Simulation summary

## pseudomorphic Rh on TiN(111) with a full monolayer of O on the next N sites
rev-vdW-DF2 results
remark: the same calculation in r2SCAN+rVV10 missed its lab check on wetting; an idealized termination
layer 1 addition energy per atom, relative to the equilibrium bulk metal (negative: wets): 2.09 eV
energy change per atom on transferring metal from its unstrained bulk to monolayer 2: 0.13 eV
energy change per atom on transferring metal from its unstrained bulk to monolayer 3: 0.28 eV
change in surface free energy from the first ML at 0 K, with the metal chemical potential set to the bulk metal: 4.34 J/m2
average energy per atom to desorb the whole first monolayer as free atoms: 4.02 eV